Calculated properties

r2SCAN meta-GGA gives Ru interstitial in a-La2O3 (charge +4, mean over cells' lowest sites) (remark: this method missed its lab check; a learned potential made the glass) a distance from Ru to its nearest neighbor of 1.92 Å. r2SCAN meta-GGA predicts that Ru interstitial in a-Zr2Al2O7 (charge +3, mean over cells' lowest sites) (remark: this method missed its lab check; a learned potential made the glass) has a distance from Ru to its nearest neighbor of 1.96 Å. r2SCAN meta-GGA predicts that Ru interstitial in a-ZrO2 (charge +3, mean over cells' lowest sites) (remark: this method missed its lab check; a learned potential made the glass) has a distance from Ru to its nearest neighbor of 1.98 Å.